First-principles data

| formula | functional | remark | result |
|---|---|---|---|
| P21/m MoTe2(001) on I41md TaAs(101) | r2SCAN+rVV10 | - | work per unit area to separate the interface into two free surfaces 0.90 J m⁻²; shortest distance across the interface 2.77 angstrom; junction contact potential -0.04 eV |
| cubic Cr(100) grown on cubic GeTe(100) | r2SCAN+rVV10 | this method failed a lab check: work of separation | work per unit area to separate the interface into two free surfaces 1.99 J m⁻² |
| rhombohedral MgAl2Se4(0001) grown on monoclinic BaO2H2(001) | r2SCAN+rVV10 | - | work per unit area to separate the interface into two free surfaces 0.25 J m⁻²; shortest distance across the interface 3.19 angstrom; interfacial dipole shift 0.32 eV |
| Cmc21 SrBi2Ta2O9(100) on P42/nmc ZrO2(001) | r2SCAN+rVV10 | - | work per unit area to separate the interface into two free surfaces 2.00 J m⁻²; shortest distance across the interface 2.15 angstrom; interfacial dipole shift 0.15 eV |
| tetragonal WSi2(001) grown on tetragonal Na4OI2(001) | r2SCAN+rVV10 | this method failed a lab check: work of separation | work per unit area to separate the interface into two free surfaces 0.47 J m⁻² |
| I41/amd Sn(101) on Pm-3m K3AuO(110) | r2SCAN+rVV10 | this method failed a lab check: work of separation | work per unit area to separate the interface into two free surfaces 0.95 J m⁻² |
| I-4 Ti3Ge(100) on Pm-3m SmRh(110) | r2SCAN+rVV10 | - | work per unit area to separate the interface into two free surfaces 3.00 J m⁻²; shortest distance across the interface 2.48 angstrom; junction contact potential 0.42 eV |
| Ca(001) coating on Sc2O3(110) | r2SCAN+rVV10 | this method failed a lab check: a work of adhesion's change between two substrates | reversible work per unit area to separate the interface into two free surfaces 1.19 J m⁻²; effective work of adhesion min(W_sep, 2γ_metal) 1.10 J m⁻²; equilibrium wetting angle θeq 0 degrees |